Computed values

compound; case; method; remark; result
Mn substituting for Al at the coincidence interface of Al-terminated θ-CuAl2(001) with Ti(0001); substituting for Al 1.3 Å from the interface plane, one solute atom per 1.08 nm², matched at 3:15 surface cells, rotated by 15°, Ti strained by 0.1% and -3.6%; r²SCAN; "not checked against measurements; an idealized interface, with no sites tried inside the Ti; the partner has distorted; the host has moments that may be an artifact; the interface was relaxed in a higher electronic state"; energy change on moving the solute from a substitutional site in bulk CuAl₂ to the segregation site -0.16 eV
In-Ga-O in the amorphous phase (In:Ga at. ratio 1:5); "Ga atom (bonded to 5 O; to 4 O without the defect; 3.87 Å from the defect) at an O vacancy (charge 0; the missing O was bonded to 3 Ga; nearest metals Ga at 1.9 Å, Ga at 2.2 Å, Ga at 2.4 Å, Ga at 2.6 Å and Ga at 3.9 Å)"; HSE06 on r2SCAN geometries; "such values missed their lab check; a learned potential made the glass"; ⁷¹Ga quadrupolar coupling constant C_Q 14.9 MHz